DFT results

Ba2CoSbO6 (I4/mmm, tetragonal); r²SCAN+U (remark: without LO-TO splitting); maximum zone-center phonon frequency (no LO-TO splitting) 709 1/cm
CaTi4(AsO4)6 (R-3, rhombohedral); r2SCAN (remark: without LO-TO splitting); maximum zone-center phonon frequency (no LO-TO splitting) 998 1/cm